CCSD(T)//ωB97X-D3(BJ) gives the gas-phase ion-pair formation e⁻ + FeF2(CO)2 → FeF(CO)2⁺ + F⁻ + e⁻ (remark: not checked against measurements) a thermochemical threshold E_th(0 K) of 8.91 eV.

binary-encounter-Bethe (BEB) theory on G0W0 levels//ωB97X-D3(BJ) gives gaseous MoCl2(NH2) (name: amidodichloromolybdenum) (remark: not checked against measurements) a total electron-impact ionization cross section Q_ion(70 eV) of 15.3 Å², a total electron-impact ionization cross section Q_ion(100 eV) of 14.8 Å², a total electron-impact ionization cross section Q_ion(200 eV) of 11.5 Å², a total electron-impact ionization cross section Q_ion(500 eV) of 6.70 Å² and a total electron-impact ionization cross section Q_ion(1000 eV) of 4.04 Å².

DD-r2SCAN predicts that a Si_Hf-V_O pair in monoclinic hafnium(IV) oxide (at the O site with 3 Hf neighbors (average distance 2.08 Å), spin moment 0 μB in the +2 charge state and 1 μB in the +1 charge state) (remark: one charge is never the lowest (negative U); from an extrapolated curve; such barriers missed their lab check, and real ones can be far lower) has a height of the crossing point above the initial-state minimum in the configuration coordinate diagram, electron capture at q = +2 of 0.07 eV.

ωB97X-D3(BJ) predicts that gaseous Rh(CH2CHCHCH2)(CH3S) has a dipole moment μ of 3.30 D.